Computed values

According to PBEsol, the band of the Ge-Si stretch of SiH2 bonded to C and Ge (mixed with the motion of the slab's own bonds; one mode per cell) at the reacting site after the step SiH3CH3(g) → SiH2CH3* + H* (at the two atoms of one dimer (bare Si and bare Ge)) on clean Si(001)-(2×1) surface (cell area 2.4 nm²) (remark: not checked against measurements; the product may have lower forms) has an infrared intensity (per cell, field normal to the surface) of 0.0 km/mol.
According to rev-vdW-DF2, the band of the twist of CH2 bonded to C and N (3 modes per cell) at the reacting site after the step N-H* + Hf(NEtMe)4 → N-Hf(NEtMe)3* + HNEtMe on low-cristobalite SiO2(101) (NH2 coverage: 4.9 nm⁻²) (cell area 1.6 nm²) (remark: not checked against measurements; one of several forms of this termination; the product may have lower forms) has an infrared intensity (per cell, field normal to the surface) of 15 km/mol.
At the PBEsol level, the band of the C-H stretch of CH bonded to three C (3 modes per cell) at the reacting site after the step C-H* + SiMe3(NMe2) → C-SiMe3* + HNMe2 on hydrogen-terminated diamond (111) surface with one H on each surface C (cell area 0.9 nm²) (remark: not checked against measurements; the product may have lower forms; rough, from few k-points) shows an infrared intensity (per cell, summed over both in-plane directions) of 44 km/mol.
At the r²SCAN+rVV10 level, the band of the O-H stretch of hydrogen-bonded OH bonded to two Al and Hf (2 modes per cell) at the reacting site after the step O-H* + HfI4 → O-HfI3* + HI on surface-hydroxylated α-Al2O3(0001) with bridge-bonded OH at an areal density of 15.3 nm⁻² (cell area 1.4 nm²) (remark: not checked against measurements; the product may have lower forms) shows an infrared intensity (per cell, field normal to the surface) of 12 km/mol.
At the rev-vdW-DF2 level, the band of the in-plane vibration of H bonded to three Ru (the higher in wavenumber of 2 such; one mode per cell) at the reacting site before the step Et* + H* → C2H6 (earlier: C2H6 dissociates at a bond to H) on bare Ru(0001) (1.0 nm² cell) (remark: not checked against measurements) shows an infrared intensity (per cell, field normal to the surface) of 0.0 km/mol.
According to r²SCAN+rVV10, the band of the rock of CH2 bonded to C and S (mixed with the rock of CH3 bonded to C; one mode per cell) at the reacting site after the step OH* + EtSH → SEt* + H2O on hydroxylated m-HfO2(-111) surface (OH coverage: 2.3 nm⁻² terminal, 2.3 nm⁻² bridging) (cell area 1.3 nm²) (remark: not checked against measurements; the product may have lower forms) has an infrared intensity (per cell, field normal to the surface) of 2.9 km/mol.
At the PBEsol level, the band of the antisymmetric Mo-O stretch of O bonded to Mo (one mode per cell) at the reacting site after the step O-H* + MoO2Cl2 → O-MoO2Cl* + HCl on hydroxylated MgO(111), with 13.1 bridging OH per nm² (cell area 0.9 nm²) (remark: not checked against measurements; the product may have lower forms; rough, from few k-points) shows an infrared intensity (per cell, summed over both in-plane directions) of 260 km/mol.
At the r²SCAN+rVV10 level, the band of the In-F stretch of F bonded to In (one mode per cell) on fluorinated bixbyite In2O3(111), with 10.1 F per nm² (cell area 1.8 nm²) (remark: not checked against measurements; one of several forms of this termination; noisy force constants) shows an infrared intensity (per cell, field normal to the surface) of 27 km/mol.
According to PBEsol, the band of the antisymmetric N-H stretch of hydrogen-bonded NH2 bonded to Si (one mode per cell) at the reacting site after the step N-H* + MoCl5 → N-MoCl4* + HCl on NH2/NH-terminated β-Si3N4(0001) (6.0 NH2 nm⁻², 6.0 NH nm⁻²) (cell area 1.5 nm²) (remark: not checked against measurements; the product may have lower forms) has an infrared intensity (per cell, field normal to the surface) of 30 km/mol.
According to rev-vdW-DF2, the band of the Hf-N stretch of N bonded to two C and Hf (mixed with the rock of CH3 bonded to C; rock of CH3 bonded to N; the highest in wavenumber of 3 such; one mode per cell) at the reacting site after the step O-H* + Hf(NEtMe)4 → O-Hf(NEtMe)3* + HNEtMe on Ge(100)-(2×1), with one OH and one H on each dimer, and every OH on the same side of the row (1.3 nm² cell) (remark: not checked against measurements; the product may have lower forms) has an infrared intensity (per cell, field normal to the surface) of 8.5 km/mol.
According to PBEsol, the band of the torsion of OH2 bonded to Ga (the 2nd highest in wavenumber of 3 such; one mode per cell) on OH/H2O-terminated GaN(0001) (3:1 ratio, all surface Ga atoms capped) (cell area 1.0 nm²) (remark: not checked against measurements; the slab has an unscreened polarization field) has an infrared intensity (per cell, field normal to the surface) of 0.2 km/mol.